Relaxed structures from a DFT study of Pt on B's site in Al7BN8 (Cm)

They can include metastable forms and reference structures, such as a clean host or a free molecule. Learned potentials proposed many of the starting structures, and made any amorphous part.

A periodic cell (Al42B5N48Pt, charge +1, atomic moments summing to 1.6 μB), relaxed in r2SCAN with forces of up to 0.11 eV/Å left:
96
Lattice="9.7657 0 0.0055 4.8829 -9.1373 0.0027 -0.0177 0 -10.5579" pbc="T T T"
Al 4.996 -6.076 -10.543
N 12.898 -6.093 -10.536
Al 9.878 -3.061 -10.541
N 8.014 -3.045 -10.539
N 3.118 -0.001 -10.517
Al 5.004 0.001 -10.547
Al 7.346 -7.583 -9.743
N 10.402 -7.587 -9.678
Al 12.264 -7.592 -9.681
Al 2.462 -1.557 -9.747
N 5.518 -1.55 -9.681
Al 7.38 -1.547 -9.684
N 5.475 -7.632 -9.637
Al 2.479 -4.622 -9.645
N 10.363 -4.598 -9.621
N 5.48 -4.538 -9.623
Al 7.361 -4.518 -9.642
N 10.356 -1.504 -9.634
N 8.036 -7.349 -8.016
N 3.15 -1.79 -8.02
Al 4.891 -7.571 -7.876
Al 9.91 -7.518 -7.917
Al 4.934 -4.592 -7.854
Al 9.817 -4.546 -7.851
Al 5.024 -1.618 -7.92
Al 9.771 -1.566 -7.873
N 12.737 -7.517 -7.803
N 3.026 -4.771 -7.793
N 7.91 -4.368 -7.79
N 7.848 -1.624 -7.804
N 5.529 -6.099 -6.99
N 10.6 -6.062 -6.992
B 12.213 -6.082 -6.984
Al 7.358 -5.969 -6.971
Al 2.474 -3.169 -6.973
N 5.715 -3.074 -6.996
B 7.328 -3.052 -6.989
N 10.409 -3.038 -6.988
N 0.655 0 -7.011
Pt 2.718 -0.001 -7.039
N 5.316 0 -6.995
Al 7.314 0 -6.975
N 12.75 -6.095 -5.395
N 7.867 -3.044 -5.398
Al 4.872 -6.092 -5.27
N 8.005 -6.095 -5.251
N 3.122 -3.044 -5.254
Al 9.755 -3.046 -5.267
N 7.961 -0.001 -5.255
Al 9.889 -6.086 -5.245
Al 5.006 -3.052 -5.247
Al 0.078 0.001 -5.208
Al 4.927 -0.001 -5.147
N 3.063 0.001 -4.97
Al 2.496 -4.553 -4.362
N 5.499 -4.599 -4.36
Al 7.379 -4.585 -4.359
N 10.382 -4.539 -4.357
N 5.477 -7.585 -4.34
N 10.406 -7.608 -4.332
Al 12.272 -7.628 -4.343
Al 7.35 -7.517 -4.255
Al 2.466 -1.62 -4.262
N 10.359 -1.551 -4.338
N 5.524 -1.53 -4.335
Al 7.389 -1.511 -4.345
Al 4.948 -7.622 -2.556
Al 9.847 -7.588 -2.558
Al 4.959 -4.563 -2.583
Al 9.839 -4.574 -2.58
Al 4.963 -1.549 -2.561
Al 9.832 -1.515 -2.553
N 12.806 -7.746 -2.507
N 7.929 -7.452 -2.461
N 7.925 -4.684 -2.531
N 3.043 -4.455 -2.533
N 3.046 -1.683 -2.469
N 7.925 -1.394 -2.51
N 5.71 -6.085 -1.734
B 7.35 -6.064 -1.709
N 10.437 -6.075 -1.714
Al 12.272 -6.091 -1.7
B 2.467 -3.08 -1.711
N 5.553 -3.061 -1.716
N 10.593 -3.052 -1.732
Al 7.389 -3.049 -1.704
N 0.676 0.001 -1.716
Al 2.515 -0.001 -1.704
N 5.705 0.001 -1.745
B 7.344 -0.001 -1.724
N 7.869 -6.045 -0.153
N 2.984 -3.096 -0.16
N 7.884 -0.001 -0.136
Al 9.77 -6.081 -0.009
Al 4.885 -3.057 -0.012
Al 0.007 0 -0.007

A periodic cell (Al42B5N48Pt, charge +3), relaxed in r2SCAN with forces of up to 0.15 eV/Å left:
96
Lattice="9.7657 0 0.0055 4.8829 -9.1373 0.0027 -0.0177 0 -10.5579" pbc="T T T"
Al 5.009 0.001 -10.553
Al 4.995 -6.072 -10.548
N 12.9 -6.092 -10.542
Al 9.88 -3.064 -10.544
N 8.019 -3.046 -10.544
N 3.122 -0.001 -10.52
Al 7.331 -7.592 -9.781
Al 2.449 -1.546 -9.781
N 10.395 -7.584 -9.678
Al 12.266 -7.59 -9.696
Al 2.481 -4.626 -9.656
Al 7.364 -4.514 -9.654
N 5.509 -1.551 -9.679
Al 7.38 -1.551 -9.698
N 5.478 -7.634 -9.638
N 10.37 -4.596 -9.624
N 5.489 -4.541 -9.628
N 10.361 -1.502 -9.634
N 8.04 -7.464 -7.958
N 3.154 -1.667 -7.953
Al 4.877 -7.553 -7.894
Al 9.982 -7.52 -7.912
Al 4.942 -4.593 -7.866
Al 9.825 -4.542 -7.861
Al 5.096 -1.611 -7.914
Al 9.759 -1.581 -7.89
N 12.733 -7.509 -7.805
N 3.036 -4.743 -7.805
N 7.918 -4.395 -7.802
N 7.843 -1.631 -7.807
Pt 7.622 -9.131 -7.026
N 10.226 -9.134 -6.991
N 5.528 -6.105 -6.996
B 12.212 -6.072 -6.969
Al 7.344 -5.952 -6.951
N 10.603 -6.05 -6.988
Al 2.46 -3.183 -6.952
N 5.715 -3.085 -6.994
B 7.329 -3.06 -6.975
N 10.411 -3.03 -6.992
N 0.697 0.001 -7.008
Al 7.337 0.001 -6.98
N 12.749 -6.09 -5.404
N 7.863 -3.049 -5.409
Al 4.871 -6.089 -5.271
N 8.01 -6.099 -5.255
N 3.126 -3.041 -5.256
Al 9.752 -3.048 -5.268
N 7.96 0 -5.259
Al 9.894 -6.078 -5.239
Al 5.01 -3.06 -5.242
Al 0.063 0.001 -5.19
Al 4.989 0 -5.155
N 3.062 -0.003 -5.102
Al 2.494 -4.556 -4.357
N 5.499 -4.604 -4.359
Al 7.377 -4.585 -4.354
N 10.381 -4.532 -4.356
N 5.479 -7.59 -4.344
N 10.402 -7.607 -4.336
Al 12.274 -7.622 -4.342
Al 2.448 -1.655 -4.253
N 5.52 -1.53 -4.339
Al 7.392 -1.515 -4.344
N 10.362 -1.547 -4.342
Al 7.332 -7.485 -4.25
Al 4.943 -7.623 -2.553
Al 9.857 -7.591 -2.557
Al 4.959 -4.561 -2.582
Al 9.84 -4.576 -2.578
Al 4.975 -1.547 -2.559
Al 9.828 -1.513 -2.55
N 12.806 -7.744 -2.514
N 7.938 -7.478 -2.479
N 7.923 -4.696 -2.525
N 3.039 -4.442 -2.527
N 3.054 -1.663 -2.482
N 7.925 -1.395 -2.516
N 5.557 -9.136 -1.712
N 10.592 -9.136 -1.744
N 5.717 -6.087 -1.738
B 7.337 -6.051 -1.718
N 10.437 -6.076 -1.718
Al 12.271 -6.091 -1.704
B 2.453 -3.091 -1.721
N 5.554 -3.06 -1.72
Al 7.388 -3.048 -1.706
N 10.6 -3.048 -1.735
Al 2.51 -0.002 -1.709
B 7.34 -0.002 -1.728
N 7.878 -6.051 -0.144
N 2.995 -3.089 -0.146
N 7.876 -0.001 -0.139
Al 9.78 -6.074 -0.015
Al 4.897 -3.064 -0.018
Al 9.762 0.001 -0.006

A periodic cell (Al42B5N48Pt, charge -1), relaxed in r2SCAN with forces of up to 0.14 eV/Å left:
96
Lattice="9.7657 0 0.0055 4.8829 -9.1373 0.0027 -0.0177 0 -10.5579" pbc="T T T"
Al 4.995 -6.074 -10.547
N 12.89 -6.088 -10.535
Al 9.878 -3.062 -10.543
N 8.007 -3.049 -10.538
N 5.47 -7.626 -9.653
Al 7.359 -7.606 -9.7
N 10.409 -7.592 -9.687
Al 12.266 -7.592 -9.676
Al 2.476 -1.533 -9.704
N 5.525 -1.544 -9.69
Al 7.382 -1.546 -9.678
N 10.353 -1.509 -9.65
Al 2.476 -4.606 -9.635
N 10.353 -4.604 -9.624
N 5.471 -4.533 -9.627
Al 7.359 -4.533 -9.634
N 8.058 -7.183 -8.06
N 3.173 -1.954 -8.063
Al 4.902 -7.584 -7.88
Al 9.868 -7.505 -7.925
Al 4.915 -4.581 -7.854
Al 9.798 -4.556 -7.851
Al 4.983 -1.631 -7.928
Al 9.785 -1.553 -7.876
N 12.736 -7.518 -7.807
N 3.013 -4.808 -7.783
N 7.894 -4.33 -7.78
N 7.852 -1.62 -7.81
Pt 2.745 -0.001 -7.269
N 5.529 -9.135 -7.061
N 5.518 -6.087 -6.996
N 10.604 -6.066 -6.995
B 12.213 -6.099 -6.998
Al 7.354 -5.953 -6.967
Al 2.472 -3.186 -6.971
N 5.721 -3.068 -6.998
B 7.329 -3.039 -7.002
N 10.402 -3.049 -6.993
N 5.307 0 -7.024
Al 7.303 -0.001 -6.985
N 12.754 -6.101 -5.39
N 7.872 -3.037 -5.392
Al 5.017 -9.136 -5.258
Al 4.873 -6.091 -5.277
Al 9.886 -6.092 -5.255
Al 5.004 -3.044 -5.257
Al 9.756 -3.045 -5.274
N 7.985 0 -5.27
N 8.004 -6.075 -5.243
N 3.122 -3.061 -5.246
Al 4.848 0 -5.166
N 3.084 0 -4.8
N 5.474 -7.579 -4.351
N 10.417 -7.61 -4.351
Al 12.276 -7.639 -4.359
Al 2.495 -4.561 -4.362
N 5.498 -4.593 -4.364
Al 7.377 -4.576 -4.359
N 10.381 -4.543 -4.36
N 5.535 -1.526 -4.353
Al 7.394 -1.499 -4.361
Al 7.363 -7.538 -4.273
Al 2.479 -1.599 -4.277
N 10.357 -1.556 -4.349
Al 4.953 -7.621 -2.573
Al 9.83 -7.589 -2.585
Al 4.955 -4.562 -2.587
Al 9.837 -4.574 -2.584
Al 4.946 -1.548 -2.587
Al 9.838 -1.515 -2.57
N 12.807 -7.749 -2.513
N 7.915 -7.407 -2.457
N 7.927 -4.66 -2.537
N 3.045 -4.479 -2.54
N 3.03 -1.732 -2.461
N 7.926 -1.389 -2.514
N 5.7 0.001 -1.76
N 5.56 -9.136 -1.729
N 5.696 -6.08 -1.741
B 7.355 -6.074 -1.704
N 10.43 -6.082 -1.718
Al 12.268 -6.097 -1.702
B 2.472 -3.065 -1.708
N 5.547 -3.054 -1.72
N 10.579 -3.055 -1.737
Al 7.385 -3.042 -1.704
Al 2.522 0 -1.748
B 7.344 -0.002 -1.736
N 7.853 -6.047 -0.169
N 2.97 -3.092 -0.171
N 7.888 -0.001 -0.144
Al 9.75 -6.091 -0.009
Al 4.867 -3.046 -0.011
Al 0.017 0.001 -0.013
N 3.143 0 -0.007
Al 5.017 0 -0.001

A periodic cell (Al42B5N48Pt, charge -1, atomic moments summing to 1.6 μB), relaxed in r2SCAN with forces of up to 0.15 eV/Å left:
96
Lattice="9.7657 0 0.0055 4.8829 -9.1373 0.0027 -0.0177 0 -10.5579" pbc="T T T"
Al 4.883 -9.133 -10.552
Al 9.886 -9.134 -10.545
Al 5 -6.077 -10.542
N 12.895 -6.087 -10.541
N 8.012 -3.051 -10.545
Al 9.88 -3.061 -10.547
N 3.119 -0.001 -10.533
Al 7.368 -7.595 -9.682
N 10.401 -7.589 -9.679
Al 12.258 -7.584 -9.669
Al 2.475 -1.565 -9.738
N 5.535 -1.541 -9.699
Al 7.385 -1.549 -9.679
N 5.481 -7.624 -9.637
Al 2.486 -4.605 -9.642
N 10.365 -4.598 -9.628
N 5.475 -4.532 -9.63
Al 7.36 -4.525 -9.635
N 10.358 -1.513 -9.645
N 3.225 -1.946 -8.117
N 8.065 -7.313 -8.002
Al 4.875 -7.575 -7.868
Al 9.89 -7.567 -7.892
Al 4.923 -4.576 -7.854
Al 9.81 -4.563 -7.853
Al 5.03 -1.59 -7.917
Al 9.758 -1.556 -7.87
N 12.732 -7.488 -7.814
N 3.017 -4.798 -7.791
N 7.903 -4.367 -7.789
N 7.849 -1.662 -7.819
Pt 2.608 -0.136 -7.139
N 5.298 -9.133 -7.018
N 5.527 -6.087 -6.999
N 10.598 -6.071 -6.998
B 12.208 -6.102 -7.012
Al 7.367 -5.995 -6.98
Al 2.484 -3.167 -7.003
N 5.723 -3.073 -6.999
B 7.327 -3.045 -7.014
N 10.411 -3.048 -7.002
N 5.484 -0.01 -7.002
Al 7.382 -0.006 -6.977
N 12.754 -6.096 -5.39
N 7.873 -3.03 -5.39
Al 4.875 -6.093 -5.281
Al 9.883 -6.082 -5.258
N 3.122 -3.044 -5.267
Al 5.004 -3.043 -5.262
Al 9.761 -3.03 -5.281
Al 4.942 -9.126 -5.23
Al 9.793 -9.125 -5.211
N 12.829 -9.132 -5.214
N 8.003 -6.07 -5.247
N 7.967 -9.101 -4.964
N 5.497 -4.592 -4.365
Al 7.377 -4.573 -4.368
Al 2.495 -4.547 -4.38
N 10.381 -4.531 -4.366
N 5.477 -7.579 -4.341
N 10.401 -7.597 -4.338
Al 12.258 -7.623 -4.345
Al 7.362 -7.528 -4.289
Al 2.485 -1.569 -4.313
N 5.511 -1.522 -4.344
Al 7.372 -1.501 -4.349
N 10.366 -1.538 -4.349
Al 4.95 -7.618 -2.565
Al 9.834 -7.584 -2.575
Al 4.954 -4.559 -2.59
Al 9.835 -4.57 -2.591
N 3.042 -4.466 -2.554
Al 4.95 -1.541 -2.579
Al 9.84 -1.509 -2.57
N 12.805 -7.741 -2.503
N 7.917 -7.432 -2.466
N 7.924 -4.667 -2.538
N 3.033 -1.686 -2.486
N 7.926 -1.389 -2.507
N 5.556 -9.132 -1.715
Al 7.397 -9.13 -1.713
N 10.582 -9.13 -1.749
B 12.228 -9.133 -1.721
N 5.702 -6.078 -1.738
B 7.351 -6.076 -1.706
N 10.429 -6.072 -1.716
Al 12.268 -6.086 -1.703
B 2.469 -3.065 -1.731
N 5.546 -3.053 -1.722
Al 7.384 -3.043 -1.705
N 10.583 -3.049 -1.745
N 7.86 -6.05 -0.157
N 2.975 -3.095 -0.204
N 12.776 -9.133 -0.132
Al 9.76 -6.089 -0.002
Al 4.874 -3.042 -0.007

A periodic cell (Al42B5N48Pt, charge -3), relaxed in r2SCAN with forces of up to 0.37 eV/Å left:
96
Lattice="9.7657 0 0.0055 4.8829 -9.1373 0.0027 -0.0177 0 -10.5579" pbc="T T T"
Al 4.999 -6.061 -10.549
Al 9.714 -6.142 -10.504
N 12.897 -6.068 -10.53
N 8.015 -3.073 -10.525
Al 9.886 -3.08 -10.522
Al 4.846 -3.032 -10.531
Al 5.024 -0.004 -10.542
N 5.437 -7.613 -9.685
N 10.488 -7.63 -9.689
Al 12.327 -7.592 -9.651
Al 7.391 -1.565 -9.657
Al 2.496 -1.513 -9.653
N 5.546 -1.539 -9.679
Al 7.345 -7.635 -9.641
Al 2.475 -4.599 -9.612
Al 7.374 -4.569 -9.607
N 10.35 -4.624 -9.606
N 5.482 -4.531 -9.622
N 10.365 -1.523 -9.641
N 8.305 -6.948 -8.236
N 3.236 -1.921 -8.068
Al 9.96 -7.586 -7.89
Al 9.773 -1.599 -7.862
Al 4.991 -1.546 -7.885
Al 4.981 -7.61 -7.849
N 12.791 -7.481 -7.797
N 3.022 -4.79 -7.771
Al 9.78 -4.628 -7.827
Al 4.918 -4.541 -7.846
N 7.867 -1.673 -7.816
N 7.88 -4.336 -7.749
Pt 7.3 -8.633 -7.342
N 10.656 -6.089 -6.966
B 12.243 -6.108 -7.003
N 5.511 -6.042 -6.992
Al 7.363 -6.045 -6.987
Al 2.497 -3.138 -6.998
N 10.415 -3.093 -6.991
N 5.726 -3.046 -6.987
B 7.326 -3.037 -7.019
N 0.348 -0.073 -6.988
N 5.565 -0.011 -6.98
Al 7.455 -0.008 -6.96
N 12.78 -6.106 -5.352
N 7.888 -3.032 -5.365
Al 4.892 -6.096 -5.275
Al 9.904 -6.1 -5.251
Al 5.01 -3.043 -5.26
Al 9.773 -3.049 -5.271
N 8.026 -6.07 -5.243
N 3.127 -3.064 -5.248
Al 0.082 -0.017 -5.214
Al 4.9 -0.003 -5.227
N 7.968 -0.006 -5.176
N 3.125 -0.018 -4.892
Al 2.503 -4.56 -4.364
N 5.506 -4.59 -4.353
Al 7.387 -4.58 -4.369
N 5.49 -7.59 -4.341
Al 7.385 -7.572 -4.332
N 10.417 -7.609 -4.327
Al 12.27 -7.636 -4.329
N 10.391 -4.55 -4.341
Al 2.502 -1.584 -4.3
N 10.378 -1.568 -4.323
N 5.53 -1.539 -4.329
Al 7.381 -1.513 -4.334
Al 4.966 -7.622 -2.565
Al 9.826 -7.596 -2.575
Al 4.954 -4.558 -2.583
Al 9.835 -4.589 -2.567
Al 4.947 -1.551 -2.576
Al 9.847 -1.531 -2.554
N 12.817 -7.745 -2.484
N 7.912 -7.43 -2.484
N 7.926 -4.666 -2.539
N 3.043 -4.477 -2.532
N 3.033 -1.724 -2.467
N 7.934 -1.408 -2.489
N 5.711 -0.007 -1.751
N 5.695 -6.076 -1.748
B 7.354 -6.083 -1.71
N 10.418 -6.094 -1.687
Al 12.258 -6.096 -1.68
B 2.474 -3.068 -1.697
N 5.543 -3.057 -1.699
Al 7.384 -3.059 -1.684
N 10.582 -3.068 -1.721
N 0.683 -0.008 -1.726
Al 2.527 -0.001 -1.734
B 7.358 -0.011 -1.709
N 7.835 -6.07 -0.2
N 2.965 -3.085 -0.17
N 7.913 -0.02 -0.136
Al 0.029 -0.011 -0.001
N 3.162 -0.001 -0.007

A periodic cell (Al42B5N48Pt, charge -2, atomic moments summing to 0.8 μB), relaxed in r2SCAN with forces of up to 0.17 eV/Å left:
96
Lattice="9.7657 0 0.0055 4.8829 -9.1373 0.0027 -0.0177 0 -10.5579" pbc="T T T"
Al 0.007 -0.001 -10.556
Al 5.004 -6.072 -10.539
Al 9.733 -6.107 -10.541
N 12.898 -6.079 -10.526
N 8.014 -3.058 -10.529
Al 9.886 -3.067 -10.531
Al 4.853 -3.037 -10.544
Al 5.017 -0.002 -10.55
Al 7.369 -7.637 -9.664
N 10.431 -7.602 -9.678
Al 12.281 -7.587 -9.659
Al 7.39 -1.554 -9.658
Al 2.487 -1.505 -9.67
N 5.537 -1.539 -9.674
N 5.469 -7.62 -9.648
Al 2.486 -4.596 -9.622
N 10.361 -4.61 -9.614
N 5.483 -4.534 -9.62
Al 7.372 -4.546 -9.622
N 10.356 -1.516 -9.645
N 8.139 -7.134 -8.079
N 3.215 -1.941 -8.051
Al 4.902 -7.588 -7.864
Al 9.916 -7.557 -7.888
Al 5.009 -1.572 -7.886
Al 9.779 -1.562 -7.863
N 12.75 -7.483 -7.804
N 3.027 -4.795 -7.774
Al 4.929 -4.568 -7.844
Al 9.807 -4.572 -7.838
N 7.902 -4.334 -7.77
N 7.865 -1.655 -7.807
Pt 7.478 -9.079 -7.424
N 10.387 -9.136 -6.98
N 5.536 -6.083 -6.993
N 10.623 -6.067 -6.981
B 12.225 -6.103 -7.001
Al 7.374 -5.967 -6.967
Al 2.491 -3.166 -6.973
N 5.731 -3.064 -6.988
N 10.418 -3.058 -6.986
B 7.338 -3.032 -7.011
N 0.423 -0.008 -7.023
Al 7.401 -0.001 -6.963
N 12.772 -6.101 -5.372
N 7.886 -3.035 -5.373
Al 4.89 -6.099 -5.272
Al 5.013 -3.045 -5.253
Al 9.77 -3.04 -5.267
N 8.017 -6.075 -5.238
Al 9.899 -6.093 -5.248
N 3.132 -3.063 -5.241
Al 0.101 0 -5.234
Al 4.891 -0.001 -5.2
N 7.978 -0.002 -5.206
N 3.119 -0.002 -4.852
Al 2.506 -4.559 -4.357
N 5.508 -4.595 -4.355
Al 7.389 -4.578 -4.355
N 5.491 -7.583 -4.338
Al 7.383 -7.557 -4.295
N 10.421 -7.603 -4.332
Al 12.274 -7.635 -4.339
N 10.392 -4.542 -4.349
Al 2.5 -1.583 -4.295
N 10.375 -1.554 -4.335
N 5.537 -1.536 -4.334
Al 7.39 -1.505 -4.34
Al 4.964 -7.618 -2.562
Al 9.832 -7.591 -2.576
Al 4.961 -4.561 -2.579
Al 9.843 -4.578 -2.573
Al 4.95 -1.548 -2.578
Al 9.849 -1.519 -2.56
N 12.817 -7.745 -2.493
N 7.918 -7.414 -2.466
N 7.933 -4.662 -2.529
N 3.051 -4.477 -2.53
N 3.035 -1.727 -2.466
N 7.937 -1.397 -2.494
N 5.714 0 -1.753
N 5.704 -6.078 -1.734
B 7.362 -6.082 -1.697
N 10.434 -6.084 -1.701
Al 12.273 -6.095 -1.688
B 2.477 -3.057 -1.7
N 5.549 -3.054 -1.703
N 10.586 -3.058 -1.726
Al 7.389 -3.046 -1.691
N 0.683 0 -1.722
Al 2.528 0 -1.746
B 7.356 -0.004 -1.72
N 7.853 -6.062 -0.168
N 2.973 -3.081 -0.163
N 7.9 -0.004 -0.129
N 3.166 -0.001 -0.027

A periodic cell (Al42B5N48Pt, atomic moments summing to 0.8 μB), relaxed in r2SCAN with forces of up to 0.12 eV/Å left:
96
Lattice="9.7657 0 0.0055 4.8829 -9.1373 0.0027 -0.0177 0 -10.5579" pbc="T T T"
Al 4.879 -9.136 -10.553
Al 4.996 -6.076 -10.54
N 12.894 -6.093 -10.531
Al 9.877 -3.064 -10.539
N 8.011 -3.046 -10.535
N 3.115 -0.001 -10.509
Al 5.001 0.001 -10.539
Al 7.356 -7.575 -9.706
N 10.404 -7.587 -9.674
Al 12.265 -7.592 -9.668
Al 2.468 -1.57 -9.727
N 5.524 -1.55 -9.683
Al 7.383 -1.546 -9.674
N 5.477 -7.627 -9.637
Al 2.48 -4.617 -9.633
N 10.36 -4.601 -9.617
N 5.475 -4.535 -9.62
Al 7.36 -4.52 -9.629
N 10.356 -1.512 -9.638
N 8.043 -7.249 -8.012
N 3.164 -1.916 -8.049
Al 4.905 -7.582 -7.867
Al 9.878 -7.509 -7.913
Al 5 -1.638 -7.925
Al 9.782 -1.563 -7.867
N 12.742 -7.523 -7.798
N 3.02 -4.803 -7.781
Al 4.923 -4.588 -7.847
Al 9.807 -4.556 -7.844
N 7.902 -4.343 -7.779
N 7.854 -1.624 -7.803
Pt 2.759 -0.03 -7.152
N 5.523 -6.092 -6.986
N 10.606 -6.069 -6.986
B 12.216 -6.097 -6.985
Al 7.356 -5.952 -6.96
Al 2.472 -3.191 -6.971
N 5.722 -3.073 -6.99
N 10.405 -3.05 -6.984
B 7.331 -3.045 -6.99
N 0.66 -0.007 -7.037
N 5.309 -0.007 -7.014
Al 7.311 -0.005 -6.982
N 12.753 -6.099 -5.385
N 7.87 -3.035 -5.389
N 12.853 -9.136 -5.257
Al 4.874 -6.09 -5.268
Al 9.758 -3.043 -5.265
Al 4.988 -9.135 -5.236
Al 9.777 -9.132 -5.161
N 8.007 -6.074 -5.238
Al 9.887 -6.087 -5.244
N 3.123 -3.053 -5.248
Al 5.005 -3.045 -5.248
N 7.946 -9.121 -4.954
Al 2.495 -4.555 -4.359
N 5.498 -4.593 -4.356
Al 7.377 -4.575 -4.353
N 10.382 -4.539 -4.353
N 5.475 -7.583 -4.341
N 10.41 -7.61 -4.335
Al 12.275 -7.633 -4.346
Al 7.357 -7.524 -4.275
Al 2.476 -1.596 -4.287
N 5.524 -1.52 -4.339
Al 7.391 -1.501 -4.348
N 10.362 -1.548 -4.341
Al 4.951 -7.622 -2.56
Al 9.841 -7.589 -2.565
Al 4.955 -4.561 -2.581
Al 9.837 -4.573 -2.579
Al 4.957 -1.545 -2.568
Al 9.839 -1.513 -2.56
N 12.807 -7.747 -2.504
N 7.924 -7.444 -2.461
N 7.924 -4.675 -2.527
N 3.042 -4.462 -2.534
N 3.04 -1.687 -2.472
N 7.927 -1.39 -2.507
N 5.558 -9.135 -1.711
Al 7.398 -9.135 -1.699
N 10.584 -9.135 -1.738
N 5.705 -6.081 -1.734
B 7.352 -6.067 -1.704
N 10.434 -6.077 -1.713
Al 12.272 -6.092 -1.696
B 2.469 -3.075 -1.714
N 5.551 -3.056 -1.717
N 10.588 -3.052 -1.734
Al 7.388 -3.044 -1.699
B 7.344 0 -1.719
N 7.863 -6.042 -0.157
N 2.979 -3.1 -0.174
N 7.888 0 -0.133
Al 9.763 -6.085 -0.005
Al 4.878 -3.053 -0.01

A periodic cell (Al42B5N48Pt, atomic moments summing to 2.4 μB), relaxed in r2SCAN:
96
Lattice="9.7657 0 0.0055 4.8829 -9.1373 0.0027 -0.0177 0 -10.5579" pbc="T T T"
Al -0.001 -0.001 -10.552
Al 5.003 -6.079 -10.542
N 12.901 -6.09 -10.538
Al 9.886 -3.059 -10.537
N 8.018 -3.048 -10.54
N 3.12 -0.001 -10.519
Al 5.005 0 -10.544
Al 7.366 -7.585 -9.717
N 10.404 -7.59 -9.679
Al 12.26 -7.587 -9.676
Al 2.483 -1.554 -9.719
Al 7.376 -1.552 -9.678
N 5.52 -1.547 -9.682
N 5.485 -7.629 -9.631
Al 2.485 -4.618 -9.642
N 10.368 -4.599 -9.622
N 5.486 -4.539 -9.626
Al 7.368 -4.522 -9.639
N 10.368 -1.509 -9.628
N 8.07 -7.362 -8.008
N 3.187 -1.775 -8.01
Al 4.851 -7.564 -7.879
Al 9.927 -7.562 -7.893
Al 4.938 -4.585 -7.852
Al 5.044 -1.575 -7.895
Al 9.733 -1.573 -7.875
N 12.723 -7.48 -7.812
N 3.028 -4.763 -7.793
Al 9.821 -4.553 -7.848
N 7.911 -4.377 -7.79
N 7.838 -1.659 -7.815
Pt 7.4 -9.136 -7.049
N 5.535 -6.101 -6.997
N 10.598 -6.059 -6.992
B 12.208 -6.084 -6.999
Al 7.373 -5.993 -6.981
Al 2.489 -3.145 -6.984
N 5.715 -3.077 -6.995
B 7.324 -3.054 -7.001
N 10.417 -3.035 -6.994
N 0.399 0.001 -7.014
N 5.478 0 -6.993
Al 7.372 -0.001 -6.972
N 12.755 -6.096 -5.392
N 7.872 -3.042 -5.394
Al 4.88 -6.1 -5.275
N 8.005 -6.092 -5.251
Al 5.004 -3.052 -5.251
N 3.122 -3.046 -5.254
Al 9.763 -3.037 -5.271
Al 9.887 -6.085 -5.249
Al 0.034 0.001 -5.206
Al 4.946 0 -5.202
N 7.936 0 -5.215
N 3.096 -0.001 -4.991
Al 2.497 -4.551 -4.368
N 5.499 -4.601 -4.36
Al 7.379 -4.587 -4.364
N 10.382 -4.536 -4.358
N 5.485 -7.594 -4.341
N 10.398 -7.603 -4.331
Al 12.257 -7.625 -4.339
Al 7.367 -7.539 -4.275
Al 2.484 -1.599 -4.278
N 5.515 -1.534 -4.334
Al 7.375 -1.513 -4.342
N 10.368 -1.542 -4.339
Al 4.955 -7.623 -2.559
Al 9.843 -7.59 -2.563
Al 4.961 -4.563 -2.584
Al 9.843 -4.574 -2.581
Al 4.96 -1.547 -2.566
Al 9.839 -1.515 -2.557
N 12.81 -7.742 -2.503
N 7.927 -7.454 -2.464
N 7.928 -4.682 -2.533
N 3.047 -4.458 -2.536
N 3.043 -1.686 -2.468
N 7.929 -1.397 -2.506
N 5.711 -6.085 -1.735
B 7.355 -6.072 -1.709
N 10.437 -6.077 -1.712
Al 12.274 -6.089 -1.7
B 2.471 -3.07 -1.712
N 5.554 -3.059 -1.714
Al 7.391 -3.05 -1.702
N 10.593 -3.051 -1.731
N 0.675 0 -1.711
Al 2.515 -0.002 -1.701
N 5.708 0.001 -1.744
B 7.35 -0.002 -1.72
N 7.87 -6.048 -0.157
N 2.986 -3.092 -0.16
N 7.891 -0.001 -0.129
Al 9.77 -6.086 -0.002
Al 4.886 -3.052 -0.005
